## AlN (No. 216), calcium replacing aluminum at the intrinsic stacking fault on the (111) plane, defect charge of -1
PBEsol on rescaled r²SCAN geometries (VASP) results
remark: not checked against measurements; uncertain by about 0.02 eV from the potential step across the fault
segregation energy (on the site nearest the fault plane, negative if bound, from the side of the polar fault on which the guest's energy is lower): 0.194 eV
segregation energy (on the lowest site near the fault, negative if bound, from the side of the polar fault on which the guest's energy is lower): -0.071 eV